Computed values

Q: What does DFT (PBEsol) give for the band of the bend of OH bonded to Ga (the lower in wavenumber of 2 such; one mode per cell) at the reacting site before the step O-H* + AlMe3 → O-AlMe2* + CH4 on amorphous InGaZnO4 with a surface OH density of 6.9 nm⁻² (1.2 nm² supercell) (remark: such values missed their lab check in r2SCAN+rVV10; one small patch, and a learned potential made the glass)?
A: The harmonic wavenumber is 814 cm-1.

Task: estimate the HISS result for an N dangling bond (backed by three Ga) near the interface of HfO2 on GaN(0001) (1.2 Å into the GaN from interface 2, the N face, (000-1), of GaN against HfO2, total charge 0, reaction: N• + H2 → N-H + H) (remark: one path at one site in one model; the released atom ends up bonded, not free; not checked against measurements).
Answer: forward barrier 0.33 eV

Q: What does DFT (r2SCAN) give for a Ga atom (neighbours O at 1.81, 1.85, 1.86 and 1.89 Å; nearest metal In at 2.94 Å; 2.14 Å from the defect) at an O vacancy (charge +2; the missing O was bonded to 2 Ga and 1 Zn; nearest metals Ga at 2.1 Å, Ga at 2.4 Å, Ga at 2.8 Å, Ga at 3.0 Å and Zn at 3.2 Å) in amorphous mixed oxide of indium, gallium and zinc in the atomic proportions 1:4:1 (remark: such values missed their lab check; a learned potential made the glass)?
A: The quadrupole coupling C_Q of ⁷¹Ga is 5.3 MHz and the field-gradient asymmetry η is 0.16.

Q: What does DFT (r2SCAN) give for a Ga atom (with a share of the trapped electrons; neighbours O at 1.87, 1.87 and 1.94 Å; nearest metal Ga at 2.39 Å; 1.63 Å from the defect) at an O vacancy with one H 2.2 Å away (charge -1; as H on metal; the missing O was bonded to 2 Ga and 1 Zn; the metals nearest to the vacant site are Ga at 1.6 Å, Ga at 1.7 Å, Zn at 2.4 Å, Ga at 3.0 Å and Ga at 3.1 Å) in amorphous ternary oxide containing gallium and zinc in a mole ratio of 5 to 1 (remark: such values missed their lab check; a learned potential made the glass; metals trap two of the electrons)?
A: The quadrupole coupling C_Q of ⁷¹Ga is -21.0 MHz and the field-gradient asymmetry η is 0.85.

Q: What does r²SCAN+rVV10 give for the 6-cation-layer rutile (P42/mnm) GeO2(101) slab in vacuum (2×1 slab, coverage of 6 H2O per 46 Å² on each face) (remark: not checked against measurements)?
A: The spacing between cation layers 1 and 2 (counted from the surface, mean of both faces) is 2.421 Å, the spacing between cation layers 2 and 3 (counted from the surface, mean of both faces) is 2.406 Å and the spacing between cation layers 3 and 4 (counted from the surface, mean of both faces) is 2.408 Å.

Task: estimate the HSE06-D3(BJ)//r²SCAN+rVV10 result for the reaction Al* + F* + Hacnac(g) → Al(acnac)* + HF(g) (acnac = 4-iminopent-2-en-2-olate) at a top Al atom (originally bonded to 6 F) on α-AlF3(01-12) at the hexacoordinated surface site (surface unit cell of 1.92 nm²) (remark: not checked against measurements).
Answer: reaction energy of the ligand's uptake -0.97 eV

Task: estimate the RPBE ΔSCF on r²SCAN+rVV10 geometries result for a surface Co atom (bonded to H and 9 Co, and to Si of the adsorbate; 0.1 Å above the adsorbate-free surface's top heavy atom; one of 4 alike) beside intact adsorbed Si2H6 on bare (0001)-oriented cobalt surface (surface coverage 1.19 nm⁻²) (remark: its lab check passed, but had no case like this; partly dissociated, with a bond stretched by over 18%; its calibration, in a metal, may not carry over; at best metastable, as a reacted form is lower; about the mean of a spin-split line).
Answer: core-level Co 2p3/2 binding energy (from the Fermi level, calibrated to one measured line) 778.34 eV

Q: What does r²SCAN with HSE06 band edges give for the point defect Cd_Zn in ordered Mg0.5Zn0.5O [No. 26] (alloy with ordered site occupancies) (remark: a further charge may be stable)?
A: The only stable charge is 0.00 e.

Q: What does harmonic transition-state theory on optB88-vdW//rev-vdW-DF2 give for the surface reaction HCOOH* → COOH* + H* on the (111) face of iridium at an initial methylcyclopentadienyl (MeCp) coverage of 1.9 nm⁻² (1.61 nm² surface supercell) (remark: the same calculation in rev-vdW-DF2 missed its lab check on clean surfaces' barriers; any barrier to entering the layer is left out)?
A: The log10 of the reaction probability per collision from the gas (300 °C, if the layer doesn't block it) is -2.5.

Q: What does LAK with a full core hole on r²SCAN geometries give for an O atom (neighbours Ga at 1.83 Å (which has 4 O), Ga at 1.85 Å (4 O), Ga at 1.85 Å (4 O)) in amorphous Ga2O3 (defect-free, quenched sample 8, 1 eV broadening, energy scale calibrated to ZnO's measured peak) (remark: not checked against measurements; a learned potential made the glass)?
A: The peak cross-section of the O K-edge absorption (1st of 2 peaks) is 1.25 Mb and the peak cross-section of the O K-edge absorption (2nd of 2 peaks) is 1.10 Mb.

Q: What does LAK on r²SCAN geometries give for an O atom (bonded to 2 Ga and 1 Zn; 2.88 Å from the defect) at an O vacancy holding one H (charge +1; as H on metal; the missing O was bonded to 1 Ga and 3 Zn; nearest metals Zn at 1.6 Å, Ga at 2.3 Å, Zn at 2.5 Å, Ga at 3.0 Å and Zn at 3.2 Å) in amorphous In-Ga-Zn oxide (In:Ga:Zn = 1:3:6) (remark: such values missed their lab check; a learned potential made the glass)?
A: The quadrupole coupling C_Q of ¹⁷O is 3.12 MHz.

Task: estimate the r²SCAN+rVV10 result for polar orthorhombic (Pca21) ZrO2 with Sn on 6.25% of the cation sites ((111) film at 0% biaxial strain, one quasi-random Zr30Sn2O64 cell, lowest unconstrained path found for polarization reversal in 32 formula units).
Answer: volume per cation site (at the transition state) 33.99 Å³ and computed band gap (at the transition state) 4.50 eV

Q: What does LAK with a full core hole on r²SCAN geometries give for an O atom (neighbours Zn at 1.95 Å (which has 4 O), Zn at 1.99 Å (4 O), Zn at 1.99 Å (4 O), Zn at 2.05 Å (5 O)) in amorphous ternary oxide containing indium and zinc in a mole ratio of 1 to 5 (quenched sample no. 5, free of defects, convolved with a 1 eV broadening function, energies calibrated on the observed peak of ZnO) (remark: such values missed their lab check; a learned potential made the glass)?
A: The onset of the O K-edge absorption (where the cross-section reaches 0.25 Mb) is 532.15 eV, the centroid of the O K-edge absorption (over 528 to 548 eV) is 538.86 eV, the peak energy of the O K-edge absorption (1st of 3 peaks) is 534.4 eV, the peak energy of the O K-edge absorption (2nd of 3 peaks) is 537.7 eV and the peak energy of the O K-edge absorption (3rd of 3 peaks) is 542.4 eV.

Q: What does r²SCAN+rVV10 give for an N atom (bonded to 2 C and Hf; one of 3 alike) of intact adsorbed Hf(NEtMe)4 on a-Al2O3 (7.2 OH/nm²) (surface coverage 0.45 nm⁻²) (remark: one small patch, and a learned potential made the glass; the surface is metastable, as it has a lower form; at best metastable, as a reacted form is lower)?
A: The bond length N-C is 1.46 Å, the bond length N-Hf is 2.02 Å and the height above the adsorbate-free surface's top heavy atom is 2.9 Å.

Task: estimate the LAK on r²SCAN geometries result for an O atom (bonded to 2 In and 1 Ga; to 3 In and 1 Ga without the defect; 2.73 Å from the defect) at an O vacancy (charge 0; the missing O was bonded to 1 In and 2 Ga; nearest metals In at 1.3 Å, Ga at 1.8 Å, Ga at 2.4 Å, In at 3.3 Å and Zn at 3.5 Å) in amorphous mixed oxide of indium, gallium and zinc in the atomic proportions 2:3:1 (remark: such values missed their lab check; a learned potential made the glass).
Answer: quadrupole coupling C_Q of ¹⁷O 4.27 MHz

Task: estimate the r²SCAN on HSE06 geometries result for Re on C's site in C [Fd-3m] (charge +1, spin 1, about Td symmetry, nucleus: C with 4 C at 1.54 Å, 3.57 Å from the atom with the most spin, mean of 6 alike).
Answer: net spin on the atom (in its Voronoi cell) 0.000 electrons